First-principles data

Compound; Symmetry; Functional; Result
Al₃Ho₂Si₂; C2/m; r²SCAN; "Ho 5d projected DOS at the Fermi level (states/eV per Ho atom) 0.43; Al 3p projected DOS at the Fermi level (states/eV per Al atom) 0.16; Si 3p projected DOS at the Fermi level (states/eV per Si atom) 0.15"
CaV₂O₁₀P₂; Fdd2; r2SCAN + SOC; net spin magnetization 0.14 T
GaZnTlCl₄; P2₁/m; r2SCAN+rVV10; "Vzz(Ga) -2.83 ×10²¹ V/m²; asymmetry parameter of the electric field gradient at Ga 0.40; Ga quadrupolar coupling constant CQ (absolute value) 11.7 MHz; highest-frequency Ga NQR line 6.00 MHz"
BaLaSe2; P63/mmc; r2SCAN+rVV10; "nearest-neighbour La–Se distance 3.06 Å; nearest-neighbour Ba–Se distance 3.26 Å"
ZnNi₃Zr₃; Cmcm; r²SCAN; "distance between nearest nickel atoms 2.40 Å; nearest-neighbour Ni–Zn distance 2.43 Å; nearest-neighbour Zr–Ni distance 2.56 Å"
Sr2Pd4P3; I-4m2; r²SCAN; "absorption cross section per unit volume of a small sphere in water from 400 to 700 nm 21 μm²/μm³; absorption cross section per unit volume of a small sphere in water from 700 to 1350 nm 8.1 μm²/μm³"
GaZn₂Ca₈; Cm; r²SCAN; "unscreened plasma frequency 1.91 eV; Fermi velocity vF (rms) 2.71 ×10⁵ m/s; product of electrical resistivity ρ and carrier mean free path λ 39.7 ×10⁻¹⁶ Ω m²; lowest plasma frequency ωp 1.65 eV; maximum plasma energy ħω_p 2.09 eV; figure of merit ρλ along the optimal transport axis 34.5 ×10⁻¹⁶ Ω m²"
C₁₀H₁₀Cl₄MnN₂; C2/c; r2SCAN+rVV10; bulk modulus B0 28 GPa